DFT results

reaction AlCpCl* → AlCl* + (Cp)* on Al/Co-terminated CoAl(110)
functional: harmonic transition-state theory on r2SCAN+rVV10//rev-vdW-DF2
remark: the same calculation in rev-vdW-DF2 missed its lab check on barriers; the slab's lower magnetic state isn't used
decadic logarithm of the forward rate coefficient in s⁻¹ at 200 °C: 7.1
decadic logarithm of the forward rate coefficient in s⁻¹ at 300 °C: 8.2
decadic logarithm of the forward rate coefficient in s⁻¹ at 400 °C: 9.0
300 °C reverse rate constant per site at unit coverages, log10(k/s⁻¹): 10.0

Cu (111), bare, reaction Ru(dmbd)(CO)3 → Ru(dmbd)(CO)2* + CO* (Ru(dmbd)(CO)3 = tricarbonyl(2,3-dimethylbutadiene)ruthenium) at a full inhibitor layer of pyridine (bound by pyridine → C5H4N* + ½ H2; 4.7 per nm²), less one molecule per cell,, surface cell area 1.48 nm²
functional: optB88-vdW//r2SCAN+rVV10
remark: not checked against measurements; an unconfirmed saddle
transition-state energy relative to the separated reactants: 0.95 eV
surface reaction barrier starting from the adsorbed state: 2.04 eV

pristine C54-TiSi2(001), reaction Ru(tmm)(CO)3 → Ru(tmm)(CO)2* + CO* (Ru(tmm)(CO)3 = tricarbonyl(trimethylenemethane)ruthenium) at a full inhibitor layer of aniline (bound by aniline → C6H6N* + H*; 4.5 per nm²), supercell area 1.57 nm², p_gas = 10 Pa
functional: transition-state theory on optB88-vdW//r2SCAN+rVV10
remark: not checked against measurements; from a constrained structure, not a true saddle; the inhibitors move aside, over an unknown barrier; the slab has a lower form; with estimated vibrations
log k (base 10, k in s⁻¹) for the surface reaction from the adsorbed state at 250 °C: -35.6

H-terminated Si0.75Ge0.25(001)-(2×1) at the in-plane lattice parameter of Si (−1.0% strain), reaction H* + H* → H2(g) (recombinative desorption) at the two atoms of one dimer (Si-H and Ge-H), 2.36 nm² supercell
functional: r2SCAN+rVV10
remark: one random arrangement of the alloy; other bonds change too; the surface rearranged as it relaxed
zero-point correction to the activation barrier: -0.09 eV
zero-point energy correction to the reaction energy to the separated products: -0.15 eV

monoclinic HfO2, defect pair of titanium substituting for hafnium and the oxygen vacancy, charge 0, spin 1, on the O site with 3 Hf at a mean 2.08 Å, about C1 symmetry, nucleus: Hf with 7 O at 2.06 to 2.26 Å, 3.33 Å from the atom with the most spin
functional: HSE06
remark: hardly checked against measurements for such a metal; the isotropic part lacks core polarization
Hf-177 isotropic HFCC: 7.19 MHz
¹⁷⁷Hf dipolar HFC A_dip (A∥ = A_iso + 2A_dip): -0.20 MHz

amorphous In-Zn-O with In:Zn = 1:1, O atom (neighbours In at 2.08 Å (which has 5 O), In at 2.11 Å (5 O), In at 2.28 Å (6 O), In at 2.49 Å (6 O)), defect-free, melt-quenched sample 1, broadened by 1 eV, energy scale aligned to the experimental peak of ZnO
functional: r2SCAN with half a core hole
remark: not checked against measurements; a learned potential made the glass
X-ray absorption cross-section σ at O K-edge peak 1 of 3: 0.98 Mb
absolute height of the 2nd of 3 peaks in the oxygen K-edge absorption spectrum: 0.86 Mb
O K-edge absorption cross section at the 3rd of 3 peaks: 0.94 Mb

Ni substituting for Al at the asymmetric 52.2° grain boundary (3 -4 0)/(2 -11 10) (Σ75) in CsCl-type NiAl, lowest arrangement found, 1.63 antisite atoms per nm²
functional: LAK + Landauer transport
remark: the same calculation in r2SCAN missed its lab check on pure metals' clean boundaries; may depend on the cell's size; may not be converged
RA product: 0.806 fΩ m²
R̄ (incident from (3 -4 0) grain): 45.0 %
R̄ (incident from (2 -11 10) grain): 45.6 %
area-normalised Landauer conductance, G/A: 0.5628 ×10¹⁵ S/m²

Ru(0001) with one fcc-bound H atom per top-layer Ru atom, Si atom (in C7H20NSi, which has no bond to the surface; bonded to 3 C and N) of reacted SiMe3(NEt2) (turned into C7H20NSi (with H from the slab, with no bond to the surface)), areal coverage of 0.99 per square nanometer
functional: r2SCAN+rVV10
remark: other products may be lower
shortest Si–C bond: 1.85 angstrom
largest bonded Si–C distance: 1.87 angstrom
silicon–nitrogen bond length: 1.88 angstrom
z coordinate relative to the highest non-hydrogen atom of the slab without adsorbate: 4.5 angstrom

gas-phase ion-pair formation e⁻ + InH2(hmds) → InH2⁺ + hmds⁻ + e⁻, hmds: bis(trimethylsilyl)amido
functional: PBE0-D3(BJ)//ωB97X-D3(BJ)
remark: not checked against measurements
thermodynamic threshold (T = 0 K): 7.63 eV

Ge-Ge cleavage by F⁻(aq) in SiGe modeled as the Ge(GeH3)(SiH3)(OH)-GeH3 cluster, 1 M etchant, +3 explicit H2O, direct reaction, no adduct formed
functional: r2SCAN-D4/SMD//B3LYP-D4
remark: this method missed its lab check
Gibbs energy change ΔG for forming the prereaction complex from the separated reactants at 25 °C: 21.7 kJ/mol
Gibbs free energy of the intermediate (bond cleaved, new group on the central atom) relative to the separated reactants at 25 °C: 111.3 kJ/mol
TS2 free energy referenced to the free reactants (H-transfer step, T = 25 °C): 114.6 kJ/mol
G_rel of the product complex (25 °C, reference: infinitely separated reactants): 50.1 kJ/mol

magnesium interstitial in methylated silica glass (SiCOH) with two methyls per three silicon atoms, electron chemical potential at midgap
functional: r2SCAN+rVV10 on r2SCAN geometries
remark: not checked against measurements; the glass is a bond-switching model
minimum-energy charge state q: 2 e

reaction SbCl2I(g) → SbClI(g) + Cl(g)
functional: ωB97M-V//ωB97X-D3(BJ)
remark: not checked against measurements
bond dissociation energy D_0: 3.25 eV

amorphous Ga-Zn-O with Ga:Zn = 1:1, H atom (neighbours Ga at 1.64 Å (which has 3 O), Zn at 1.96 Å (3 O); nearest O at 2.82 and 2.84 Å) at an O vacancy holding one H (charge 0; as H on metal; the missing O was bonded to 2 Ga and 1 Zn; nearest metals Ga at 1.8 Å, Zn at 2.0 Å, Ga at 2.9 Å, Zn at 3.0 Å and Zn at 3.1 Å)
functional: LAK on r2SCAN geometries
remark: not checked against measurements; a learned potential made the glass; this form is never the stable one in HSE06
isotropic hyperfine constant A_iso of ¹H: 19.7 MHz
weakest principal hyperfine coupling to the hydrogen-1 nucleus: 16.0 MHz
second-strongest principal hyperfine coupling to the hydrogen-1 nucleus: 16.1 MHz
¹H hyperfine coupling tensor principal component (largest in magnitude): 26.9 MHz

reactant-side complex (gas-phase protolysis, TaF5 + HCOOH → Ta(HCOO)F4 + HF), in the singlet electronic state
functional: ωB97M-V//ωB97X-D3(BJ)
remark: not checked against measurements
relative enthalpy at 298 K (vs. separated reactants): -112.6 kJ/mol

pair of neutral He and Li atoms in vacuum, lowest electronic state found, relative to the separated-atom limit
functional: scalar-relativistic r2SCAN
remark: not checked against measurements
interatomic potential at 1.2 Å: 1.470 eV
interatomic potential at 1.3 Å: 1.008 eV
interatomic potential at 1.4 Å: 0.724 eV
interatomic potential at 1.5 Å: 0.548 eV
interatomic potential at 1.6 Å: 0.437 eV
interatomic potential at 1.8 Å: 0.312 eV

amorphous Al2O3 with 7.2 OH per nm², reaction OH* + pyrrole → NC4H4* + H2O, 1.11 nm² cell, gas at 10 Pa
functional: transition-state theory on ωB97M-V//r2SCAN+rVV10
remark: r2SCAN+rVV10 missed its lab check on sticking probabilities; includes a surface proton's move; one patch of a glass that a learned potential made; other bonds change too; the slab has a lower form
log10 of net reaction events per site per second at 150 °C, disregarding competing reactions: -7.7
log10 of net reaction events per site per second at 250 °C, disregarding competing reactions: -5.6
log10 of net reaction events per site per second at 350 °C, disregarding competing reactions: -4.2
log10 of net reaction events per site per second at 450 °C, disregarding competing reactions: -3.2